HfTaSnS$_6$ (P3m1) by DFT (LDA) → density of states within about 0.2 eV of the Fermi level 0.267 states/eV per atom
Mo$_3$Ru$_2$ (R-3m) by MS-B86bl → density of states within about 0.2 eV of the Fermi level 0.796 states/eV per atom
YCo$_2$Ga$_2$ (I4/mmm) by LDA (VWN) → density of states within about 0.2 eV of the Fermi level 0.565 states/eV per atom
Mo$_3$Co$_2$Ni (P-6m2) by DFT (r2SCAN) → density of states within about 0.2 eV of the Fermi level 1.003 states/eV per atom, spin polarisation near the Fermi level -11.66 %, largest spin moment on one atom 1.227 μB
Rh$_4$Ga$_3$Ge (R3) by WC → density of states within about 0.2 eV of the Fermi level 0.555 states/eV per atom
GaSe (Fm-3m) by hybrid DFT (HSE06) → density of states within about 0.2 eV of the Fermi level 0.400 states/eV per atom, mean Fermi velocity 9.778 10⁵ m/s
Y$_2$Mn$_3$RuSi$_4$ (P-4m2) by DFT-PBEsol → density of states within about 0.2 eV of the Fermi level 0.400 states/eV per atom, spin polarisation near the Fermi level -0.32 %, shear modulus (Hill average) 81.19 GPa, Young's modulus (Hill average) 206.3 GPa, elastic constant C11 222.9 GPa, elastic constant C12 126.5 GPa
Hf4InGa (Cmmm), +2.4% uniaxial strain along [010] by DFT (r2SCAN) → density of states within about 0.2 eV of the Fermi level 0.354 states/eV per atom, energy relative to the unstrained cell 1.805 meV/atom, uniaxial stress, positive in tension 1.017 GPa
Hf$_3$Rh$_2$CoAl$_3$ (P-62m) by DFT (r2SCAN) → density of states within about 0.2 eV of the Fermi level 0.652 states/eV per atom
Sn$_2$HgSeTe$_2$ (I4/mmm) by hybrid DFT (HSE06) → density of states within about 0.2 eV of the Fermi level 0.124 states/eV per atom
Hf$_5$Mn$_4$Ru (P4/mmm) by DFT (LDA) → density of states within about 0.2 eV of the Fermi level 1.079 states/eV per atom, spin polarisation near the Fermi level -4.35 %, largest spin moment on one atom 0.178 μB
SrAg$_4$ (I4/mmm) by PBEsol+SOC → density of states within about 0.2 eV of the Fermi level 0.364 states/eV per atom